{"compound": "LiSbS2", "space_group": "I4_1/amd, tetragonal", "method": "PBEsol", "cell volume per atom [Å3/atom]": 19.6}
{"compound": "gallium phosphate", "space_group": "I-4, tetragonal", "system": "+1.2% uniaxial deformation along [110]", "method": "PBEsol", "remark": "doubtful", "harmonic average of the effective mass of holes over crystal directions [m0]": 4.635}
{"compound": "strontium hafnate", "space_group": "Imma, orthorhombic", "system": "-1% uniaxial deformation along [100]", "method": "PBEsol", "longest center-to-vertex distance in the Sr coordination polyhedron [Å]": 2.610, "average lateral strain [%]": 0.235}
{"compound": "WCo2Al", "space_group": "Fm-3m, cubic", "system": "spins antiparallel between neighbouring (001) planes", "method": "PBEsol", "total magnetic moment per atom [μB/atom]": 0.00}
{"compound": "PdPtZn2", "space_group": "P4/mmm", "method": "PBE", "density of electronic states g(E) within roughly 0.2 eV on either side of the Fermi level [states/eV per atom]": 0.321, "average Fermi velocity [10⁵ m/s]": 7.780}
{"compound": "Pb3Ge8C", "space_group": "Pm, monoclinic", "method": "LDA", "mean radius of the first coordination shell around the lead site [Å]": 2.758}
{"compound": "MnCoNi2", "space_group": "Pmmm, orthorhombic", "method": "MACE-MPA-0 (machine-learned potential)", "cell volume per atom [Å3/atom]": 11.4}
{"compound": "La2MnFeSi2", "space_group": "P-4m2", "method": "PBEsol", "unit-cell edge length a [Å]": 4.054, "c [Å]": 7.096, "crystallographic density D_x [g/cm3]": 6.333, "average distance from each atom to its closest neighbor [Å]": 2.570}
{"compound": "Cd4S3Te", "space_group": "R-3m", "method": "PET-OMAD-S (machine-learned potential)", "E_form [eV atom⁻¹]": -0.45}
{"compound": "WSe2", "system": "sheet", "method": "PBE", "computed energy gap [eV]": 1.55}
{"compound": "carbon", "space_group": "Ia-3, cubic", "method": "rev-vdW-DF2", "longitudinal sound velocity v_l (polycrystalline) [km s⁻¹]": 17.34, "shear sound speed (polycrystalline) [km s⁻¹]": 12.01, "Debye temperature from elastic constants [K]": 2184, "experiment": "C (cubic, Fd-3m): transverse speed of sound = 12.31 km/s (298 K, quasi-isotropic); C (diamond, 3-layer polytype, Fd-3m): Debye temperature = 1860 K (calorimetric, fitted where Cm = half of 3R); C (diamond, Fd-3m): longitudinal speed of sound = 18000 m/s"}
{"compound": "iron antimonate", "space_group": "Cmmm, orthorhombic", "method": "r2SCAN", "total magnetic moment per atom [μB/atom]": 0.00}
{"compound": "Mn2AlAs3", "space_group": "P-6m2", "system": "at 9 GPa", "method": "PBEsol", "unit-cell edge length a [Å]": 3.755, "c [Å]": 7.060, "crystallographic density D_x [g/cm3]": 6.967, "average distance from each atom to its closest neighbor [Å]": 2.350, "shortest bond length from Mn to its first coordination sphere [Å]": 2.271, "longest center-to-vertex distance in the Mn coordination polyhedron [Å]": 2.447}
{"compound": "Y2Sc2AlInAs6", "space_group": "P2/m", "method": "r2SCAN", "density of electronic states g(E) within roughly 0.4 eV on either side of the Fermi level [states/eV per atom]": 0.152}
{"compound": "NbMo7N8", "space_group": "P3m1, trigonal", "method": "PBE", "density of electronic states g(E) within roughly 0.4 eV on either side of the Fermi level [states/eV per atom]": 0.443}
{"compound": "Cs2SnPbCl3Br3", "space_group": "Pm, monoclinic", "method": "LDA", "m_e* [m0]": 0.18}